Simulation summary

TaNbW6 in P4/mmm, Mo substituting for Ta, 1 in 4 by GGA-PBEsol → DOS within ~0.4 eV of E<sub>F</sub> 0.404 states/eV per atom